- rhombohedral Al₅P₄As (No. 160): PET-OMAD-S+D3(BJ) (machine-learned potential) minimum optical phonon frequency ω_min at the Γ point (imaginary modes negative) 55.97 cm^-1
- trigonal WMoN₂ (No. 156): PET-OMAD-S (machine-learned potential) minimum optical phonon frequency ω_min at the Γ point (imaginary modes negative) 85.13 cm^-1
- CoAuSb4 (P2/m): DFT (PBEsol) minimum optical phonon frequency ω_min at the Γ point (imaginary modes negative) 76.15 cm^-1
- HfZrN2 (I41/amd): PET-OMAD-S (machine-learned potential) minimum optical phonon frequency ω_min at the Γ point (imaginary modes negative) 134.5 cm^-1
- SrPd2BiP (I4mm): DFT (PBEsol) minimum optical phonon frequency ω_min at the Γ point (imaginary modes negative) -46.20 cm^-1
- cubic InTiF₄ (No. 215): SevenNet-0 (machine-learned potential) minimum optical phonon frequency ω_min at the Γ point (imaginary modes negative) 32.70 cm^-1
- monoclinic Co₆Pd (No. 12): MACE-MPA-0 (machine-learned potential) minimum optical phonon frequency ω_min at the Γ point (imaginary modes negative) 112.1 cm^-1
- monoclinic PdCdO₃ (No. 9): SevenNet-l3i5+D3(BJ) (machine-learned potential) minimum optical phonon frequency ω_min at the Γ point (imaginary modes negative) 55.03 cm^-1
- monoclinic Ti₂SiGe (No. 12): PET-MAD-S 1.6 (machine-learned potential) minimum optical phonon frequency ω_min at the Γ point (imaginary modes negative) 63.50 cm^-1
- monoclinic Bi₂Sb₂SeTe₅ (No. 6): PET-OMat-S+D3(BJ) (machine-learned potential) minimum optical phonon frequency ω_min at the Γ point (imaginary modes negative) 39.89 cm^-1
- rhombohedral LaScH₄ (No. 166): PET-OMat-S (machine-learned potential) minimum optical phonon frequency ω_min at the Γ point (imaginary modes negative) 117.7 cm^-1
- orthorhombic Sc₄AlN₅ (No. 71): DFT (PBEsol) minimum optical phonon frequency ω_min at the Γ point (imaginary modes negative) 90.72 cm^-1
- monoclinic MgGeO₃ (No. 12): MACE-MPA-0+D3(BJ) (machine-learned potential) minimum optical phonon frequency ω_min at the Γ point (imaginary modes negative) 135.3 cm^-1
- tetragonal TiMoN (No. 119): PET-OMAD-S (machine-learned potential) minimum optical phonon frequency ω_min at the Γ point (imaginary modes negative) 185.3 cm^-1
- monoclinic W₃MoS₇Te (No. 8): PET-OMAD-S+D3(BJ) (machine-learned potential) minimum optical phonon frequency ω_min at the Γ point (imaginary modes negative) 45.96 cm^-1
- Pb5S4Se (C2/m): PET-OMat-S (machine-learned potential) minimum optical phonon frequency ω_min at the Γ point (imaginary modes negative) 29.38 cm^-1
- monoclinic YBi₂SbS₆ (No. 8): PET-OMAD-S+D3(BJ) (machine-learned potential) minimum optical phonon frequency ω_min at the Γ point (imaginary modes negative) 50.64 cm^-1
- monoclinic Al₅PAs₄ (No. 8): DFT (PBEsol) minimum optical phonon frequency ω_min at the Γ point (imaginary modes negative) 83.05 cm^-1
- Ni3Zn2Ga (P4/mmm): DFT (PBE) minimum optical phonon frequency ω_min at the Γ point (imaginary modes negative) 108.0 cm^-1
- orthorhombic Zr₃TiN₂ (No. 38): DFT (PBE) minimum optical phonon frequency ω_min at the Γ point (imaginary modes negative) 56.43 cm^-1
- monoclinic Ag₂CuSn (No. 6): MACE-MPA-0 (machine-learned potential) minimum optical phonon frequency ω_min at the Γ point (imaginary modes negative) 42.11 cm^-1
- trigonal Sn₂GeSeTe₂ (No. 156): DFT (PBEsol) minimum optical phonon frequency ω_min at the Γ point (imaginary modes negative) 52.40 cm^-1
- orthorhombic Fe₂CoNiB₂ (No. 42): MACE-MPA-0 (machine-learned potential) minimum optical phonon frequency ω_min at the Γ point (imaginary modes negative) 104.7 cm^-1
- tetragonal NbVO₄ (No. 109): MACE-MPA-0 (machine-learned potential) minimum optical phonon frequency ω_min at the Γ point (imaginary modes negative) 65.37 cm^-1